{"formula": "α-germanium", "case": "S_Ge-Al_Ge, ground-state structure at each charge state q", "xc": "DD-r2SCAN", "relaxation volume (charge -1, Fermi level at the valence band top) [Å³]": 3.8, "relaxation volume (charge -1, Fermi level at the conduction band bottom) [Å³]": -3.9, "slope of the formation energy with tensile biaxial strain in the (001) plane (charge -1, Fermi level at the valence band top, minimum over orientations) [meV/%]": -32, "slope of the formation energy with tensile biaxial strain in the (001) plane (charge -1, Fermi level at the valence band top, maximum over orientations) [meV/%]": -6, "slope of the formation energy with tensile strain under uniaxial stress along [110] (charge -1, Fermi level at the valence band top, minimum over orientations) [meV/%]": -67, "slope of the formation energy with tensile strain under uniaxial stress along [110] (charge -1, Fermi level at the valence band top, maximum over orientations) [meV/%]": 36}